[r2SCAN] Ni2ZrGe (space group P63/mmc): volume = 14 Å³ per atom
[r2SCAN] trigonal Ta3WC2 (space group #164): net moment = 0.0 μB per atom
[r2SCAN] Ta2Ni3 (space group P4/nmm), (111) surface, no spin: surface energy = 2.6 J/m²
[an optimally tuned hybrid (PBE-based, with a spin-orbit correction)] triclinic ordered Hf0.5Ti0.5O2 (space group #2): calculated excess of the least direct gap over the band gap, by the optimally tuned hybrid = 0.12 eV